Compound	Symmetry	Functional	Calculated Eg^dir [eV]	Calculated E_gap with SO coupling [eV]
monoclinic Ba2(C2O4)2·7H2O	C2/c	HSE	5.44	5.44